DFT results

| crystal | space group | case | theory | remark | result | experiment |
|---|---|---|---|---|---|---|
| wurtzite BeO | P63mc | -3.6% uniaxial strain parallel to [1-100] | PET-OMat-S (machine-learned potential) | - | ΔE vs. the undeformed cell 10.90 meV/atom; uniaxial normal stress (compression negative) -14.23 GPa | - |
| Fr2AsOF5 | I4mm | - | HSE06 hybrid DFT | - | lattice parameter along the a axis 6.457 Å; lattice constant c 9.791 Å; crystal density 5.141 g/cc; mean NN distance 2.101 Å; longest As–neighbour distance in the first coordination sphere 1.810 Å | - |
| ThNa2Sb2 | P-3m1 | - | MACE-MPA-0 (machine-learned potential) | - | single-crystal elastic constant C44 20.98 GPa; Poisson's ratio (Hill) 0.296; polycrystalline P-wave velocity 3.508 km s⁻¹; transverse acoustic velocity v_T in polycrystalline form 1.888 km s⁻¹; θ_D from the mean sound velocity 197.9 K | - |
| Ga2Ni4FeMn | P4/mmm | - | HSE06 hybrid DFT | doubtful: it includes the strain energy of another functional's geometry | E_form -0.4 eV/atom | - |
| AuCaAs | I41md | - | PET-OMAD-S (machine-learned potential) | - | compression modulus 69 GPa | - |
| SrBr2 | R-3m | - | BEEF-vdW | - | single-crystal elastic constant C33 11.69 GPa; single-crystal elastic constant C44 2.83 GPa; Poisson's ratio (Hill) 0.298 | - |
| C49 ZrSi2 | - | +1% (010) biaxial strain | DFT (PBEsol) | - | calculated bandgap 0.0 eV | unstrained ZrSi2 (Cmcm): band gap = 0 eV (metallic, no gap) |
| C5H8Te3 | C2/c | 6 GPa | GW (G₀W₀@r2SCAN) | - | calculated direct band gap 0.908 eV | - |
| MnK2GeF6 | R-3 | +2% (0001) biaxial strain, out-of-plane dimension fixed | WC | - | maximum atom-resolved spin moment 4.578 μ_B | - |
| ordered Sr0.25Ca0.75S | Cmmm | - | BEEF-vdW | - | directional harmonic mean hole mass ⟨1/m_h*⟩⁻¹ 0.551 m₀ | - |
| Ga3Fe13 | Amm2 | 5 GPa | DFT (PBEsol) | - | calculated bandgap 0.0 eV | - |
| Ag2Rh5Mn | I4/mmm | keeping the MnRh5Cu2 lattice | r2SCAN meta-GGA | - | net magnetization 0.3 Bohr magnetons per atom | - |
| Rb3SbO4 | Imm2 | - | DFT (PBEsol) | - | directional harmonic mean hole mass ⟨1/m_h*⟩⁻¹ 3.420 m₀ | - |
| cubic perovskite NbSrO3 | - | +1% (001) biaxial strain | r2SCAN meta-GGA | - | near-Fermi-level density of states (DOS, window half-width ≈ 0.2 eV) 0.249 states/eV per atom; ΔE vs. the undeformed cell 2.757 meV/atom; half-trace of the in-plane stress tensor (compression negative) 3.661 GPa | - |
| ordered Cd0.2Zn0.8S0.2Se0.8 | I-4m2 | - | HSE06 hybrid DFT | - | calculated bandgap 2.3 eV | - |
| PtNiNb6 | Pm-3 | - | SevenNet-l3i5 (machine-learned potential) | - | E_form -0.2 eV/atom | - |